DFT (r2SCAN) gives the Mg$_{3}$InN (310) surface (space group Pm-3m) a surface formation energy of 0.96 J/m2.

DFT (r2SCAN) gives the (100) surface of TiAuGa2 (space group P4/mmm) a surface formation energy of 1.45 J/m2.